First-principles data

Formula	Space group	Case	Theory	Result
BaSnO2	Pmmn	-	mBEEF	theoretical minimum direct band gap 1.599 eV
Y2TiIrSi2	P-4m2	-	DFT (PBEsol)	magnetization M 0.1 μB/atom
MnPtCu2	I4/mmm	spiral order, spins rotating in 120° steps	DFT (PBEsol)	average distance from each atom to its closest neighbor 2.611 Å
LaMnNP	P4/nmm	opposite spins on successive (110) layers	DFT (PBEsol)	calculated density 6.878 g/cc; average distance from each atom to its closest neighbor 2.042 Å
ordered Zr0.5Ti0.5Ir3	Fm-3m	[001] axis strained uniaxially by -0.8%	PET-MAD-S 1.6 (machine-learned potential)	volume per atom 15 Å^3/atom
Mn3AlTe6	Pm	3 GPa	SevenNet-0 (machine-learned potential)	volume per atom 24 Å^3/atom
Pb2Cd2SnSe5	R3m	R3m site ordering, fraction of unlike pairs = 12%	DFT (PBEsol)	ΔE_f -0.5 eV per atom
Sc2YAlN4	Cm	lattice fixed to that of Sc2InAlN4	HSEsol	theoretical band-gap energy 1.1 eV
In2Al4As5Sb	P3m1	at 4 GPa	PET-OMat-S (machine-learned potential)	volume per atom 25 Å^3/atom
Zn2AlNS2	Cmc2_1	-	SevenNet-0+D3(BJ) (machine-learned potential)	G_Hill 35.35 GPa; Young's modulus (Voigt–Reuss–Hill average) 94.10 GPa; Voigt-Reuss-Hill Poisson ratio ν_VRH 0.331; speed of sound (longitudinal, polycrystalline) 5.886 km/s; isotropic aggregate V_S 2.958 km/s; Θ_D (elastic) 390.6 K
AlIn5P6	P31m	-	r2SCAN meta-GGA	electron effective mass m* 0.11 m₀
IrGa2O6	Pnnm	-	r2SCAN meta-GGA	ΔE_f -1.4 eV per atom
CrIr2Co	Pmmn	-	vdW-DF-cx	DOS near E_F (about ±0.2 eV) 0.925 states/eV per atom
VNi	P4/mmm	-	MACE-MPA-0 (machine-learned potential)	ΔE_f -0.2 eV per atom
Ba2ScBiZr2O9	Cmmm	-	DFT (PBEsol)	strong-absorption onset (α = 10 μm⁻¹) 2.728 eV; optical reflectivity at a wavelength of 589 nm 22.50 %; real part of the complex refractive index at 589 nm 2.805; optical constant k at λ = 589 nm 0.001; real part of the complex refractive index at 193 nm 2.143; optical constant k at λ = 193 nm 1.485
TiMo3N4	P2/m	+4.5% biaxial strain in the (001) plane	PET-MAD-S 1.6 (machine-learned potential)	strain energy E_s 49.81 meV/atom; mean biaxial stress (tension positive) 16.61 GPa